Calculated properties

[RPBE on rescaled r2SCAN geometries] CoSi (P213), free-standing 0.66 nm thick (100) film, 12 atomic layers, both faces Co/Si-terminated and cut 0.87 Å above the next Co/Si layer, with 5.2 F atoms/nm² adsorbed in an ordered layer on the top face, 300 K, current along the more conductive in-plane <100> axis (remark: not checked against measurements; functionals differ widely on its moments): conductance per unit width in the ballistic limit (Fermi energy shifted by -0.2 eV) = 3.04 G₀/nm, conductance per unit width in the ballistic limit (Fermi energy shifted by -0.1 eV) = 2.42 G₀/nm, conductance per unit width in the ballistic limit (Fermi energy shifted by +0.1 eV) = 2.94 G₀/nm, conductance per unit width in the ballistic limit (Fermi energy shifted by +0.2 eV) = 3.48 G₀/nm
[r²SCAN] cubic Au (Fm-3m, no. 225), self-supporting film (orientation (111), thickness 0.48 nm), at 300 K, for charge transport in the [1-21] direction in a slab of 2 atomic planes (remark: not checked against measurements): conductance per unit width in the ballistic limit (Fermi energy shifted by -0.2 eV) = 5.30 G₀/nm, conductance per unit width in the ballistic limit (Fermi energy shifted by -0.1 eV) = 5.56 G₀/nm, conductance per unit width in the ballistic limit (Fermi energy shifted by +0.1 eV) = 5.71 G₀/nm, conductance per unit width in the ballistic limit (Fermi energy shifted by +0.2 eV) = 5.54 G₀/nm
[r²SCAN] cubic AlRh (Pm-3m, no. 221), self-supporting film (orientation (110), thickness 1.05 nm), thickness: 5 atomic layers, top-side adsorbate: ordered Cl at 8 atoms/nm², temperature: 300 K, transport direction: [001] (remark: not checked against measurements; the adsorbed atoms are so close that they probably repel and overlap): conductance per unit width in the ballistic limit (Fermi energy shifted by -0.2 eV) = 8.72 G₀/nm, conductance per unit width in the ballistic limit (Fermi energy shifted by -0.1 eV) = 8.11 G₀/nm, conductance per unit width in the ballistic limit (Fermi energy shifted by +0.1 eV) = 7.72 G₀/nm, conductance per unit width in the ballistic limit (Fermi energy shifted by +0.2 eV) = 7.22 G₀/nm
[PBEsol + non-self-consistent spin-orbit coupling on rescaled r2SCAN geometries] RuAl (Pm-3m), free-standing 3.01 nm thick (111) film, 35 atomic layers, both faces Al-terminated, 300 K, current along [10-1] (remark: not checked against measurements): conductance per unit width in the ballistic limit (Fermi energy shifted by -0.2 eV) = 38.4 G₀/nm, conductance per unit width in the ballistic limit (Fermi energy shifted by -0.1 eV) = 34.4 G₀/nm, conductance per unit width in the ballistic limit (Fermi energy shifted by +0.1 eV) = 31.5 G₀/nm, conductance per unit width in the ballistic limit (Fermi energy shifted by +0.2 eV) = 27.8 G₀/nm
[PBEsol + non-self-consistent spin-orbit coupling on rescaled r2SCAN geometries] cubic Mo (Im-3m, no. 229), self-supporting film (orientation (100), thickness 1.42 nm), at 300 K, for charge transport in the [001] direction in a slab of 9 atomic planes (remark: not checked against measurements): conductance per unit width in the ballistic limit = 16.7 G₀/nm, ballistic conductance normalised to cross-sectional area = 0.921 ×10¹⁵ S/m², Sharvin conductance per unit area relative to the bulk value = 0.711, fraction of bulk conductivity at the same constant scattering time = 0.389
[r²SCAN] hexagonal WC (P-6m2, no. 187), self-supporting film (orientation (0001), thickness 2.98 nm), thickness 21 atomic layers, two W-terminated surfaces, T = 300 K, I ∥ [1-100] (remark: not checked against measurements): conductance per unit width in the ballistic limit = 11.7 G₀/nm, ballistic conductance normalised to cross-sectional area = 0.304 ×10¹⁵ S/m², Sharvin conductance per unit area relative to the bulk value = 1.15, fraction of bulk conductivity at the same constant scattering time = 1.10
[r²SCAN] cubic Ir (Fm-3m, no. 225), self-supporting film (orientation (110), thickness 0.68 nm), thickness: 5 atomic layers, top-side adsorbate: ordered Cl at 9.5 atoms/nm², temperature: 300 K, transport direction: [001] (remark: not checked against measurements; magnetic here, unlike the bulk, perhaps spuriously; functionals differ widely on its moments; the adsorbed atoms are so close that they probably repel and overlap): conductance per unit width in the ballistic limit = 8.87 G₀/nm, ballistic conductance normalised to cross-sectional area = 1.01 ×10¹⁵ S/m², Sharvin conductance per unit area relative to the bulk value = 0.499, fraction of bulk conductivity at the same constant scattering time = 0.247, ratio of majority-spin to total ballistic conductance = 53 %, ballistic conductance normalised by that of the bare film for the same transport direction = 0.777
[RPBE on rescaled r2SCAN geometries] cubic ScAl₃ (Pm-3m, no. 221), self-supporting film (orientation (111), thickness 1.89 nm), thickness: 8 atomic layers, top-side adsorbate: ordered F at 3.5 atoms/nm², temperature: 300 K, transport direction: [1-21] (remark: not checked against measurements): conductance per unit width in the ballistic limit = 7.72 G₀/nm, ballistic conductance normalised to cross-sectional area = 0.313 ×10¹⁵ S/m², Sharvin conductance per unit area relative to the bulk value = 0.563, fraction of bulk conductivity at the same constant scattering time = 0.302, ballistic conductance normalised by that of the bare film for the same transport direction = 0.841
[r²SCAN] cubic Cu (Fm-3m, no. 225), self-supporting film (orientation (111), thickness 0.62 nm), thickness: 3 atomic layers, top-side adsorbate: ordered H at 9 atoms/nm², temperature: 300 K, transport direction: [1-21] (remark: not checked against measurements): conductance per unit width in the ballistic limit (Fermi energy shifted by -0.2 eV) = 7.70 G₀/nm, conductance per unit width in the ballistic limit (Fermi energy shifted by -0.1 eV) = 6.94 G₀/nm, conductance per unit width in the ballistic limit (Fermi energy shifted by +0.1 eV) = 6.08 G₀/nm, conductance per unit width in the ballistic limit (Fermi energy shifted by +0.2 eV) = 6.58 G₀/nm
[PBEsol on rescaled r2SCAN geometries] hexagonal Ru (P6₃/mmc, no. 194), self-supporting film (orientation (10-10), thickness 0.94 nm), conduction along [1-210] at 300 K, 8 layers of atoms, each face ending in Ru and cut 0.78 Å above the layer beneath (remark: not checked against measurements; functionals differ widely on its moments): conductance per unit width in the ballistic limit = 16.5 G₀/nm, ballistic conductance normalised to cross-sectional area = 1.37 ×10¹⁵ S/m², Sharvin conductance per unit area relative to the bulk value = 0.929, fraction of bulk conductivity at the same constant scattering time = 0.672
[PBEsol on rescaled r2SCAN geometries] cubic Rh (Fm-3m, no. 225), self-supporting film (orientation (110), thickness 0.67 nm), thickness: 5 atomic layers, top-side adsorbate: ordered F at 9.8 atoms/nm², temperature: 300 K, transport direction: [001] (remark: not checked against measurements; functionals differ widely on its moments): conductance per unit width in the ballistic limit (Fermi energy shifted by -0.2 eV) = 7.93 G₀/nm, conductance per unit width in the ballistic limit (Fermi energy shifted by -0.1 eV) = 7.11 G₀/nm, conductance per unit width in the ballistic limit (Fermi energy shifted by +0.1 eV) = 9.05 G₀/nm, conductance per unit width in the ballistic limit (Fermi energy shifted by +0.2 eV) = 8.88 G₀/nm
[RPBE on rescaled r2SCAN geometries] tetragonal MoSi₂ (I4/mmm, no. 139), self-supporting film (orientation (110), thickness 0.23 nm), 1 monolayer, 300 K, transport along [1-1-1] (remark: not checked against measurements): conductance per unit width in the ballistic limit = 5.28 G₀/nm, ballistic conductance normalised to cross-sectional area = 1.79 ×10¹⁵ S/m², Sharvin conductance per unit area relative to the bulk value = 12.3, fraction of bulk conductivity at the same constant scattering time = 16.5, ratio of majority-spin to total ballistic conductance = 44 %
[PBEsol on rescaled r2SCAN geometries] cubic Ag (Fm-3m, no. 225), self-supporting film (orientation (100), thickness 0.62 nm), at 300 K, for charge transport in the [001] direction in a slab of 3 atomic planes (remark: not checked against measurements): conductance per unit width in the ballistic limit (Fermi energy shifted by -0.2 eV) = 6.64 G₀/nm, conductance per unit width in the ballistic limit (Fermi energy shifted by -0.1 eV) = 6.89 G₀/nm, conductance per unit width in the ballistic limit (Fermi energy shifted by +0.1 eV) = 7.53 G₀/nm, conductance per unit width in the ballistic limit (Fermi energy shifted by +0.2 eV) = 7.67 G₀/nm
[GGA-PBEsol] cubic AlCo (Pm-3m, no. 221), self-supporting film (orientation (111), thickness 0.41 nm), thickness 5 atomic layers, two Al-terminated surfaces, T = 300 K, I ∥ [1-21] (remark: not checked against measurements): conductance per unit width in the ballistic limit = 5.41 G₀/nm, ballistic conductance normalised to cross-sectional area = 1.03 ×10¹⁵ S/m², Sharvin conductance per unit area relative to the bulk value = 2.30, fraction of bulk conductivity at the same constant scattering time = 1.28
[PBEsol + non-self-consistent spin-orbit coupling on rescaled r2SCAN geometries] hexagonal MoP (P-6m2, no. 187), self-supporting film (orientation (11-20), thickness 1.13 nm), at 300 K, for charge transport in the [1-100] direction in a slab of 7 atomic planes (remark: not checked against measurements; functionals differ widely on its moments): conductance per unit width in the ballistic limit (Fermi energy shifted by -0.2 eV) = 5.71 G₀/nm, conductance per unit width in the ballistic limit (Fermi energy shifted by -0.1 eV) = 4.56 G₀/nm, conductance per unit width in the ballistic limit (Fermi energy shifted by +0.1 eV) = 4.96 G₀/nm, conductance per unit width in the ballistic limit (Fermi energy shifted by +0.2 eV) = 5.58 G₀/nm
[RPBE on rescaled r2SCAN geometries] CuAl2 (I4/mcm), free-standing 0.5 nm thick (100) film, 5 atomic layers, both faces Al-terminated and cut 1.09 Å above the next Al layer, 300 K, current along [001] (remark: not checked against measurements): conductance per unit width in the ballistic limit (Fermi energy shifted by -0.2 eV) = 10.5 G₀/nm, conductance per unit width in the ballistic limit (Fermi energy shifted by -0.1 eV) = 9.77 G₀/nm, conductance per unit width in the ballistic limit (Fermi energy shifted by +0.1 eV) = 8.47 G₀/nm, conductance per unit width in the ballistic limit (Fermi energy shifted by +0.2 eV) = 8.06 G₀/nm
[PBEsol on rescaled r2SCAN geometries] cubic AlIr (Pm-3m, no. 221), self-supporting film (orientation (110), thickness 1.06 nm), thickness: 5 atomic layers, top-side adsorbate: ordered N at 7.9 atoms/nm², temperature: 300 K, transport direction: [1-10] (remark: not checked against measurements): conductance per unit width in the ballistic limit = 5.85 G₀/nm, ballistic conductance normalised to cross-sectional area = 0.428 ×10¹⁵ S/m², Sharvin conductance per unit area relative to the bulk value = 1.34, fraction of bulk conductivity at the same constant scattering time = 0.943, ballistic conductance normalised by that of the bare film for the same transport direction = 0.782
[PBEsol on rescaled r2SCAN geometries] cubic AlNi (Pm-3m, no. 221), self-supporting film (orientation (110), thickness 1.42 nm), at 300 K, for charge transport in the [1-10] direction in a slab of 7 atomic planes (remark: not checked against measurements): conductance per unit width in the ballistic limit = 17.2 G₀/nm, ballistic conductance normalised to cross-sectional area = 0.938 ×10¹⁵ S/m², Sharvin conductance per unit area relative to the bulk value = 0.910, fraction of bulk conductivity at the same constant scattering time = 0.784
[RPBE on rescaled r2SCAN geometries] orthorhombic Ru₂Si (Pnma, no. 62), self-supporting film (orientation (001), thickness 0.62 nm), 10 atomic layers thick, terminated on each side by Si 0.24 Å above the next Ru plane before relaxation, current in the [010] direction at 300 K (remark: not checked against measurements): conductance per unit width in the ballistic limit = 4.95 G₀/nm, ballistic conductance normalised to cross-sectional area = 0.616 ×10¹⁵ S/m², Sharvin conductance per unit area relative to the bulk value = 0.833, fraction of bulk conductivity at the same constant scattering time = 0.701
[r²SCAN] cubic Ta (Im-3m, no. 229), self-supporting film (orientation (100), thickness 1.16 nm), at 300 K, for charge transport in the [001] direction in a slab of 7 atomic planes (remark: not checked against measurements): conductance per unit width in the ballistic limit = 15.2 G₀/nm, ballistic conductance normalised to cross-sectional area = 1.02 ×10¹⁵ S/m², Sharvin conductance per unit area relative to the bulk value = 0.579, fraction of bulk conductivity at the same constant scattering time = 0.467
[r²SCAN] cubic AlPt (P2₁3, no. 198), self-supporting film (orientation (100), thickness 1.71 nm), 14-atomic-layer slab, Al/Pt termination on both sides, each cleaved 0.92 Å above the next Al/Pt layer, in-plane current along the less conductive <100> direction at 300 K (remark: not checked against measurements): conductance per unit width in the ballistic limit (Fermi energy shifted by -0.2 eV) = 4.80 G₀/nm, conductance per unit width in the ballistic limit (Fermi energy shifted by -0.1 eV) = 4.15 G₀/nm, conductance per unit width in the ballistic limit (Fermi energy shifted by +0.1 eV) = 5.58 G₀/nm, conductance per unit width in the ballistic limit (Fermi energy shifted by +0.2 eV) = 6.32 G₀/nm
[PBEsol + non-self-consistent spin-orbit coupling on rescaled r2SCAN geometries] RhSi (Pnma), free-standing 0.31 nm thick (010) film, 2 atomic layers, 300 K, current along [001] (remark: not checked against measurements; very sensitive to the Fermi level): conductance per unit width in the ballistic limit (Fermi energy shifted by -0.2 eV) = 3.67 G₀/nm, conductance per unit width in the ballistic limit (Fermi energy shifted by -0.1 eV) = 3.35 G₀/nm, conductance per unit width in the ballistic limit (Fermi energy shifted by +0.1 eV) = 2.05 G₀/nm, conductance per unit width in the ballistic limit (Fermi energy shifted by +0.2 eV) = 2.55 G₀/nm
[r²SCAN] tetragonal NbAs (I4₁md, no. 109), self-supporting film (orientation (001), thickness 0.59 nm), thickness: 4 atomic layers, termination: asymmetric (Nb on top), top-side adsorbate: ordered H at 8.3 atoms/nm², temperature: 300 K, transport axis: in-plane <100> with the higher conductance (remark: not checked against measurements; magnetic here, unlike the bulk, perhaps spuriously; functionals differ widely on its moments; very sensitive to the Fermi level): conductance per unit width in the ballistic limit = 2.31 G₀/nm, ballistic conductance normalised to cross-sectional area = 0.304 ×10¹⁵ S/m², Sharvin conductance per unit area relative to the bulk value = 6.02, fraction of bulk conductivity at the same constant scattering time = 4.39, ratio of majority-spin to total ballistic conductance = 50 %, ballistic conductance normalised by that of the bare film for the same transport direction = 1.00
[RPBE on rescaled r2SCAN geometries] TiN (Fm-3m), free-standing 1.06 nm thick (100) film, 5 atomic layers, 300 K, current along [001] (remark: not checked against measurements): conductance per unit width in the ballistic limit = 16.1 G₀/nm, ballistic conductance normalised to cross-sectional area = 1.16 ×10¹⁵ S/m², Sharvin conductance per unit area relative to the bulk value = 1.06, fraction of bulk conductivity at the same constant scattering time = 0.968
[r²SCAN] W (Im-3m), free-standing 0.67 nm thick (110) film, 3 atomic layers, with 7 N atoms/nm² adsorbed in an ordered layer on the top face, 300 K, current along [001] (remark: not checked against measurements): conductance per unit width in the ballistic limit = 8.27 G₀/nm, ballistic conductance normalised to cross-sectional area = 0.952 ×10¹⁵ S/m², Sharvin conductance per unit area relative to the bulk value = 1.09, fraction of bulk conductivity at the same constant scattering time = 0.705, ballistic conductance normalised by that of the bare film for the same transport direction = 0.749
[r2SCAN on rescaled PBEsol geometries] cubic Co (Fm-3m, no. 225), self-supporting film (orientation (110), thickness 0.73 nm), at 300 K, for charge transport in the [001] direction in a slab of 6 atomic planes (remark: not checked against measurements): conductance per unit width in the ballistic limit = 11.4 G₀/nm, ballistic conductance normalised to cross-sectional area = 1.18 ×10¹⁵ S/m², Sharvin conductance per unit area relative to the bulk value = 0.940, fraction of bulk conductivity at the same constant scattering time = 0.747, ratio of majority-spin to total ballistic conductance = 43 %
[PBEsol on rescaled r2SCAN geometries] tetragonal TaAs (I4₁md, no. 109), self-supporting film (orientation (100), thickness 0.52 nm), at 300 K, for charge transport in the [001] direction in a slab of 3 atomic planes (remark: not checked against measurements): conductance per unit width in the ballistic limit (Fermi energy shifted by -0.2 eV) = 1.86 G₀/nm, conductance per unit width in the ballistic limit (Fermi energy shifted by -0.1 eV) = 1.59 G₀/nm, conductance per unit width in the ballistic limit (Fermi energy shifted by +0.1 eV) = 1.76 G₀/nm, conductance per unit width in the ballistic limit (Fermi energy shifted by +0.2 eV) = 1.52 G₀/nm
[r²SCAN] Al3Ti (I4/mmm), free-standing 1.93 nm thick (001) film, D022 structure, 9 atomic layers, both faces Al-terminated, 300 K, current along [110] (remark: not checked against measurements): conductance per unit width in the ballistic limit (Fermi energy shifted by -0.2 eV) = 9.36 G₀/nm, conductance per unit width in the ballistic limit (Fermi energy shifted by -0.1 eV) = 8.77 G₀/nm, conductance per unit width in the ballistic limit (Fermi energy shifted by +0.1 eV) = 8.25 G₀/nm, conductance per unit width in the ballistic limit (Fermi energy shifted by +0.2 eV) = 8.72 G₀/nm
[PBEsol + non-self-consistent spin-orbit coupling on rescaled r2SCAN geometries] cubic AlMo₃ (Pm-3n, no. 223), self-supporting film (orientation (111), thickness 0.75 nm), thickness 11 atomic layers, two Al-terminated surfaces, T = 300 K, I ∥ [1-21] (remark: not checked against measurements): conductance per unit width in the ballistic limit (Fermi energy shifted by -0.2 eV) = 2.40 G₀/nm, conductance per unit width in the ballistic limit (Fermi energy shifted by -0.1 eV) = 2.07 G₀/nm, conductance per unit width in the ballistic limit (Fermi energy shifted by +0.1 eV) = 3.10 G₀/nm, conductance per unit width in the ballistic limit (Fermi energy shifted by +0.2 eV) = 2.54 G₀/nm
[PBEsol on rescaled r2SCAN geometries] Al (Fm-3m), free-standing 0.4 nm thick (100) film, 2 atomic layers, 300 K, current along [011] (remark: not checked against measurements): conductance per unit width in the ballistic limit (Fermi energy shifted by -0.2 eV) = 8.32 G₀/nm, conductance per unit width in the ballistic limit (Fermi energy shifted by -0.1 eV) = 8.41 G₀/nm, conductance per unit width in the ballistic limit (Fermi energy shifted by +0.1 eV) = 8.61 G₀/nm, conductance per unit width in the ballistic limit (Fermi energy shifted by +0.2 eV) = 9.29 G₀/nm
[PBEsol on rescaled r2SCAN geometries] cubic NiSi₂ (Fm-3m, no. 225), self-supporting film (orientation (111), thickness 0.62 nm), 6 atomic layers thick, terminated on each side by Si 0.78 Å above the next Ni plane before relaxation, current in the [1-21] direction at 300 K (remark: not checked against measurements; a slightly lower magnetic state may exist): conductance per unit width in the ballistic limit = 5.29 G₀/nm, ballistic conductance normalised to cross-sectional area = 0.658 ×10¹⁵ S/m², Sharvin conductance per unit area relative to the bulk value = 1.08, fraction of bulk conductivity at the same constant scattering time = 0.972
[r²SCAN] cubic RuSi (Pm-3m, no. 221), self-supporting film (orientation (100), thickness 0.44 nm), thickness 3 atomic layers, two Si-terminated surfaces, T = 300 K, I ∥ [010] (remark: not checked against measurements): conductance per unit width in the ballistic limit = 5.11 G₀/nm, ballistic conductance normalised to cross-sectional area = 0.906 ×10¹⁵ S/m², Sharvin conductance per unit area relative to the bulk value = 2.09, fraction of bulk conductivity at the same constant scattering time = 1.27